r²SCAN predicts that an O atom (neighbours Ga at 1.82 Å (which has 4 O), Ga at 1.88 Å (3 O), Ga at 1.90 Å (5 O); 2.89 Å from the defect) at an O vacancy with one H 2.3 Å away (charge 0; as H on metal; the missing O was bonded to 2 Ga and 1 Zn; the metals nearest to the vacant site are Ga at 1.6 Å, Zn at 2.6 Å, Ga at 2.9 Å, Zn at 3.4 Å and Ga at 3.4 Å) in non-crystalline In–Ga–Zn oxide with [In]:[Ga]:[Zn] = 2:3:1 (remark: not checked against measurements; a learned potential made the glass; this form is never the stable one in HSE06) has an isotropic ¹⁷O hyperfine coupling of -66.9 MHz, a principal ¹⁷O hyperfine value (smallest in size) of -55.9 MHz, a principal ¹⁷O hyperfine value (middle in size) of -56.4 MHz and a principal ¹⁷O hyperfine value (largest in size) of -88.3 MHz.